DFT results

Compound & Space group & Case & Functional & Remark & Result \\
\hline
amorphous InZnO_x (In/Zn = 1/1) & - & Zn atom (bonded to 4 O at 1.90 to 2.27 Å), quenched sample no. 1, free of defects & r2SCAN with semicore states & such values missed their lab check; a learned potential made the glass & ⁶⁷Zn NQCC (C_Q) 33.4 MHz \\
non-crystalline In–Ga–Zn oxide with [In]:[Ga]:[Zn] = 1:1:4 & - & O atom (bonded to 2 In and 1 Zn; 2.29 Å from the defect) at an O vacancy (charge +2; the missing O was bonded to 1 In, 1 Ga and 2 Zn; nearest metals Zn at 1.7 Å, Zn at 2.1 Å, Ga at 2.3 Å, In at 2.7 Å and Zn at 3.1 Å) & HSE06 on r2SCAN geometries & such values missed their lab check; a learned potential made the glass & NQCC C_Q for ¹⁷O 4.85 MHz \\
InGaZnO4 in the amorphous phase & - & O atom (bonded to 1 In, 1 Ga and 1 Zn; 2.82 Å from the defect) at an O vacancy (charge 0; the missing O was bonded to 2 In and 1 Zn; nearest metals In at 1.8 Å, In at 1.8 Å, Zn at 2.9 Å, Zn at 3.4 Å and Ga at 3.6 Å) & r2SCAN & such values missed their lab check; a learned potential made the glass & NQCC C_Q for ¹⁷O 3.97 MHz; η_Q 0.75 \\
amorphous Al2O3 surface bearing 7.2 OH groups per nm² & - & reaction O-H* + AlMe2(OiPr) → O-AlMe2* + iPrOH (AlMe2(OiPr) = isopropoxodimethylaluminium) at a full inhibitor layer of acetic acid (bound by AcOH + OH* → C2H3O2* + H2O; 5.4 per nm²), at a gas pressure of 10 Pa, in a 1.11 nm² simulation cell & transition-state theory on r2SCAN+rVV10 & not checked against measurements; one patch of a glass that a learned potential made; the reference layer relaxed to a lower form; the slab has a lower form; with estimated vibrations & log10 of the net turnover frequency in s⁻¹ at 150 °C, neglecting competing reactions -15.6; log10 of the net turnover frequency in s⁻¹ at 250 °C, neglecting competing reactions -13.7; log10 of the net turnover frequency in s⁻¹ at 350 °C, neglecting competing reactions -12.4 \\
monoclinic HfO2 & - & C_O-W_Hf associate, C1-symmetric defect at the 4-fold O site, q = -1 & RPBE at r2SCAN's lattice & - & C–W bond length at the defect 1.871 Å \\
polar Pca2₁ phase of Hf0.5Zr0.5O2 with 18.8 cat.% Ga and compensating vacancies on 4.69% of O sites & - & σ = 0, Hf13Zr13Ga6O61 SQS (one configuration), monodomain, direction 1 = longest axis, direction 3 = +P defined from the fluorite structure & PBEsol & not checked against measurements & d33 piezoelectric coefficient -4.2 pm/V; d31 piezoelectric coefficient -0.5 pm/V; d32 piezoelectric coefficient -1.9 pm/V; d15 piezoelectric coefficient 0.0 pm/V; d24 piezoelectric coefficient 7.8 pm/V; d33,f with in-plane substrate clamping, along c -4.95 pm/V \\
process e⁻ + Ge(GeH3)Cl3 → GeCl3 + GeH3⁻ (dissociative attachment, gas phase) & - & - & r2SCAN-D4//ωB97X-D3(BJ) & not checked against measurements & 0 K thermochemical threshold energy 1.12 eV \\
bare TiN(100) & - & surface Ti atom (bonded to 5 N, and to Cl of the adsorbate; 0.1 Å above the adsorbate-free surface's top heavy atom) beside reacted ClF3 (split into Cl (on Ti) and 3 × F (on Ti)), coverage 0.86 per nm² & r2SCAN on r2SCAN+rVV10 geometries & other products may be lower & Bader effective charge of titanium in the ground state 1.95 e; final-state partial charge on Ti from Bader analysis, including the charge of the core hole 1.58 e \\
Si-I & - & S_Si-V_Si associate, charge +1, spin 1/2, about Cs symmetry, nucleus: Si with 4 Si at 2.35 to 2.36 Å, 3.83 Å from the atom with the most spin, mean of 2 alike & DD-PBE0 on HSE06 geometries & - & N↑ − N↓ in the atom's Voronoi cell 0.037 electrons \\
gas-phase dissociation GaMe2(OAc)⁺ → GaMe2⁺ + OAc & - & - & ωB97M-V//ωB97X-D3(BJ) & not checked against measurements & D(0 K) 1.98 eV \\
CH2NH adsorbed on Pt(111) & - & - & rev-vdW-DF2 & - & ZPE change on adsorption 0.09 eV; net atoms-in-molecules (AIM) charge of the adsorbate -0.14 e; work function shift on adsorption at 1 adsorbate per 1.29 nm² -0.61 eV; largest harmonic frequency of the adsorbed species 3336 cm-1 \\
amorphous GaZnO_x (Ga/Zn = 5/1) & - & Ga atom (neighbours O at 1.81, 1.85, 1.91 and 1.98 Å; nearest metal Zn at 2.95 Å; 2.09 Å from the defect) at an O vacancy (charge +1; the missing O was bonded to 2 Ga and 1 Zn; nearest metals Ga at 1.8 Å, Ga at 2.1 Å, Zn at 2.4 Å, Ga at 2.8 Å and Ga at 3.2 Å) & r2SCAN & a learned potential made the glass; this form is never the stable one in HSE06 & s-orbital spin population in the atom's PAW sphere 0.009 electrons; p-orbital spin population in the atom's PAW sphere 0.005 electrons; d-orbital spin population in the atom's PAW sphere 0.003 electrons \\
gas-phase dissociative ionization e⁻ + BMe2(OSiH3) → BMe(OSiH3) + CH3⁺ + 2 e⁻ & - & - & ωB97M-V//ωB97X-D3(BJ) & not checked against measurements & 0 K thermochemical threshold energy 14.16 eV \\
RhCl on Si-terminated RhSi(011) (MnP prototype, axes b < a < c) & - & - & rev-vdW-DF2 & this method missed its lab check; some starts fell apart, so it may be short-lived & formation energy w.r.t. Rh(s) + HCl(g) + H2(g) -0.70 eV \\
amorphous GaZnO_x (Ga/Zn = 1/1) & - & O atom (bonded to 1 Ga and 3 Zn at 1.89 to 2.13 Å), quenched sample no. 1, free of defects & r2SCAN & such values missed their lab check; a learned potential made the glass & NQCC C_Q for ¹⁷O -2.43 MHz; η_Q 0.84 \\
β-Ga2O3 & C2/m & Si on O's site, on the 4i site with 3 Ga neighbours at a mean 1.87 Å & r2SCAN with HSE06 band edges & the host's gap may be too narrow & transition level ε(0/2+) measured from the VBM 3.30 eV; transition level ε(0/2+) measured down from the CBM 0.90 eV \\
Ge(100)-(2×1), with one H on each dimer atom & - & band of the antisymmetric N-C stretch of CH3 bonded to N (mixed with the skeletal bend at Ge bonded to three Ge and N; rock of CH3 bonded to N; one mode per cell) at the reacting site after the step Ge-H* + SiMe3(NMe2) → Ge-NMe2* + SiHMe3, 1.3 nm² cell & PBEsol & not checked against measurements; the product may have lower forms; rough, from few k-points & I_IR per cell (in-plane, x + y) 190 km/mol \\
non-crystalline In–Ga–Zn oxide with [In]:[Ga]:[Zn] = 4:1:1 & - & O atom (bonded to 2 In and 2 Zn; 2.66 Å from the defect) at interstitial H (charge +1; as a hydroxyl; nearest metals Zn at 2.4 Å, In at 2.5 Å, In at 2.6 Å, In at 2.7 Å and In at 2.7 Å) & HSE06 on r2SCAN geometries & such values missed their lab check; a learned potential made the glass & NQCC C_Q for ¹⁷O 2.55 MHz \\
otherwise clean GaAs(110) & - & reaction Ga(CH3)2* → GaCH3* + CH3* (decomposition of an adsorbed fragment; the group's CH3 moves to a surface Ga atom that is bonded to its site, and its Ga atom bonds to a surface As atom that is two bonds from its site) at two bonded surface atoms (Ga-CH3 and As-Ga(CH3)2), 1.35 nm² cell & ωB97M-V//r2SCAN+rVV10 & not checked against measurements & reaction energy (ΔE_rxn) 0.41 eV \\
chlorine transfer from adsorbed SiHCl2 to the Si-terminated (10-11) surface of hexagonal MoSi2 to form adsorbed SiHCl & - & - & harmonic transition-state theory on rev-vdW-DF2 & this method missed its lab check on barriers & log₁₀ of the forward rate constant k_f (s⁻¹) at 200 °C 11.8; log₁₀ of the forward rate constant k_f (s⁻¹) at 300 °C 11.9; log₁₀ of the forward rate constant k_f (s⁻¹) at 400 °C 11.9; log10 of the backward rate constant in site⁻¹ s⁻¹ at 300 °C and unit coverages 6.1 \\
gas-phase ion-pair formation e⁻ + Mg(NMe2)(OH) → Mg(OH)⁺ + NMe2⁻ + e⁻ & - & - & ωB97M-V//ωB97X-D3(BJ) & not checked against measurements & 0 K thermochemical threshold energy 9.76 eV \\
N segregated at the Σ5 (310)[001] symmetric tilt grain boundary in bcc Mo & - & one solute per 0.78 nm² of boundary area & r2SCAN & not checked against measurements & E_seg^FS of an interstitial solute from bulk Mo, solute kept at its as-cleaved position (negative = bound) -2.82 eV \\
Cd2LaPd & #63 & after r2SCAN structural relaxation, unit cell with a < c < b & HSE06 + Boltzmann transport with a constant mean free path & the same calculation in r2SCAN missed its lab check; a component's sign depends on the scattering that is assumed; so anisotropic that a polycrystal's value can lie far from the mean & ordinary Hall coefficient for B ∥ a and ω_cτ ≪ 1 at 295 K (R_H < 0 for electrons) 1.11 ×10⁻¹⁰ m³/C; normal Hall coefficient at 295 K (low field along b, negative for n-type conduction) 4.85 ×10⁻¹⁰ m³/C; ordinary weak-field Hall coefficient at 295 K with the field along the c axis (negative for electron-like carriers) 4.09 ×10⁻¹⁰ m³/C; ordinary ⟨R_H⟩ (295 K, B → 0, orientation average) 3.35 ×10⁻¹⁰ m³/C \\
(10-14) MgCl2 & - & reaction Mg* + 2 Cl* + THF(g) → Mg vacancy + MgCl2(THF)(g) at a top Mg atom (originally bonded to 5 Cl), lateral cell area of 1.56 nm² & ωB97M-V//r2SCAN+rVV10 & not checked against measurements & overall ΔE per removed atom 2.06 eV \\
cassiterite (O2Sn) & - & point defect V_O, charge +1, spin 1/2, about C2v symmetry, nucleus: Sn with 5 O at 1.98 to 2.04 Å, 3.98 Å from the atom with the most spin & r2SCAN on HSE06 geometries & the isotropic part lacks core polarization & isotropic ¹¹⁹Sn hyperfine coupling constant A_iso -1137 MHz; A_dip(¹¹⁹Sn) (A∥ = A_iso + 2A_dip) -29.5 MHz \\
CH3C(CH3)C(CH3)CH3 on the (10-15) surface of ruthenium & - & - & rev-vdW-DF2 & - & shortest C-Ru distance (adsorbate C, surface Ru) 2.21 Å; maximum C-C bond length within the adsorbate 1.52 Å \\
addition reaction VOCl3 + HCl → V(OH)Cl4 in the gas phase & - & - & r2SCAN-D4//ωB97X-D3(BJ) & not checked against measurements & enthalpy change from reactants to products at 298 K 66.2 kJ/mol \\
hexagonal BN & - & point defect O_i & r2SCAN+rVV10 with HSE06 band edges & a further charge may be stable; a lower state may be missing & max. stable charge state q 0.00 e; lowest stable defect charge state -2 e \\
wet-etch step in which aqueous OH⁻ and N(CH3)4⁺ together break the Si-O bond of the SiO2 model Si(OH)F2-OSiH3 & - & 3 extra explicit H2O, [preassociated etchant] = 1 M, associative mechanism & ωB97M-V/SMD//B3LYP-D4 & this method missed its lab check & relative Gibbs energy of the pre-reactive complex (25 °C, separated reactants as zero) -44.4 kJ/mol; ΔG_TS1 vs. isolated reactants (Si–O bond making plus 2 H transfers, T = 25 °C) 10.7 kJ/mol; Gibbs free energy of the intermediate (adduct) relative to the separated reactants at 25 °C -62.4 kJ/mol; Gibbs energy at 25 °C of the second transition state, where the silicon–oxygen bond breaks, referenced to infinitely separated reactants -3.2 kJ/mol; ΔG of the product complex vs. separated reactants (25 °C) -38.6 kJ/mol \\
third TS in the Si-N bond-breaking reaction between OH⁻(aq) and the SiCN model cluster Si(OH)3-NHSi(CH3)3 & - & 3 further explicit waters, etchant at 1 mol/L, associative path; at this point: Si-N breaks and H transfer & ωB97M-V/SMD//B3LYP-D4 & - & Si–N(leaving group) Wiberg bond index 0.19; q_IAO(central Si) 1.88 e; IAO atomic charge on the departing N atom -0.96 e \\
bare W(110) & - & reaction AlMe3 → AlMe2* + Me* (AlMe3 = trimethylaluminium), 1.13 nm² cell, gas at 10 Pa & transition-state theory on r2SCAN+rVV10 & this method missed its lab check on sticking probabilities; an upper limit; no saddle was found; other bonds change too & log10 of the net turnover frequency in s⁻¹ at 150 °C, neglecting competing reactions 4.5; log10 of the net turnover frequency in s⁻¹ at 250 °C, neglecting competing reactions 4.4; log10 of the net turnover frequency in s⁻¹ at 350 °C, neglecting competing reactions 4.4; log10 of the net turnover frequency in s⁻¹ at 450 °C, neglecting competing reactions 4.4 \\
Cu & Fm-3m & cleavage through a sheet of interstitial O in the (111) plane, 4.52 O per nm² or 1 per 4 primitive cells of the plane, neutral cell, cut between atomic planes 2.06 Å apart, with O in the crystal before cleaving & r2SCAN & - & net Bader charge of oxygen -1.14 e; d_min(O-Cu) 1.973 Å; expansion perpendicular to the sheet 0.37 Å \\